First-principles data

At the TASK level, FeNiSe4 (space group P21/c, #14) shows a net magnetic moment of 0.20 μB/atom. At the DFT-PBEsol level, Be2Zn3S5 (space group R3m) shows a formation energy of -0.88 eV/atom. At the MACE-MPA-0 (machine-learned potential) level, MgVO3 (space group Cmcm, #63) shows a bulk modulus of 102 GPa. At the HSEsol level, MgMnRhPt (space group F-43m, #216) shows a calculated band gap of 0.00 eV. At the PET-OMat-S (machine-learned potential) level, NbMo2SiN2 (space group P4mm, #99) shows a lowest optical phonon at the zone centre (negative if imaginary) of 44.96 cm⁻¹. According to N12, Sc6AlN7 (space group I4/mmm, #139) (under 1.5 GPa pressure) has a calculated band gap of 0.00 eV. At the HISS level, L12 FePd3 (ε_[110] = -1.6%, uniaxial) shows a calculated band gap of 0.00 eV. In experiments on unstrained FePd3 (Pm-3m), the band gap is 0 eV (a metal, no gap). According to DFT (r2SCAN), ZnSc4As4S (space group R3m) (-0.5% uniaxial strain along [11-20]) has a lattice constant c of 52.45 Å, a density of 3.588 g/cm³, a mean distance to the nearest neighbour of 2.541 Å, a shortest distance from As to its first shell of neighbours of 2.398 Å, a longest distance from As to its first shell of neighbours of 2.658 Å and a mean transverse strain of 0.189 %.